Simulation summary

Formula, Symmetry, Functional, net spin moment [μB/atom]
monoclinic silver copper magnesium fluoride Ag2CuMgF6, "P21/c, No. 14", r²SCAN, 0.00
cubic manganese scandium oxide MnSc2O4, "Fd-3m, No. 227", r2SCAN+U, 0.00